DFT-PBEsol gives Co at the Σ9 (114)[1-10] symmetric tilt grain boundary in fcc Cu (0.92 solute atoms per nm²) (remark: the same calculation in r2SCAN missed its lab check; a lower structure may exist; the solute's site lies off the boundary plane) a most negative segregation energy among the sites, from the most stable site in bulk Cu (negative = attractive) of 0.09 eV.